According to GGA-PBEsol, zinc blende beryllium oxide has a bulk modulus of 217 GPa. In experiments on BeO (wurtzite, P63mc), the bulk modulus is 222.83 GPa (298 K, isothermal, Hill average from single-crystal constants, ultrasonic pulse). According to GGA-PBEsol, SrMg2PtZn intermetallic in I4mm has a density of states within about 0.2 eV of the Fermi level of 0.481 states/eV per atom, a shear modulus (Hill average) of 23.21 GPa, a Young's modulus (Hill average) of 60.43 GPa, an elastic constant C11 of 73.38 GPa, an elastic constant C12 of 34.13 GPa and an elastic constant C13 of 39.63 GPa. According to r²SCAN, zirconium disilicide (ZrSi2) in I4/mmm has a density of states within about 0.2 eV of the Fermi level of 0.700 states/eV per atom, a mean Fermi velocity of 5.251 10⁵ m/s, a Drude plasma energy (mean over directions) of 6.509 eV, a Drude plasma energy (in the basal plane) of 6.740 eV, a Drude plasma energy (along c) of 6.020 eV and a resistivity times mean free path, ρλ (mean over directions) of 7.713 10⁻¹⁶ Ω m². According to SevenNet-l3i5 (machine-learned potential), Pb3SnS4 in C2/m (+1.5% biaxial strain in the (001) plane) has a volume of 27.0 Å³/atom.